Simulation summary

r2SCAN predicts that GaAl3N2P2 [Pm] has a ΔE$_{f}$ of -0.85 eV per atom.
PBEsol predicts that Al1 As3 Ga3 Sb1 [Pm] has a ΔE$_{f}$ of -0.26 eV per atom.
WC gives Cu3 Rb1 Se1 Te1 [P3m1] a ΔE$_{f}$ of -0.14 eV per atom.
HSE06 predicts that O8 Ta2 Zn3 [Cmce] has a ΔE$_{f}$ of -2.19 eV per atom.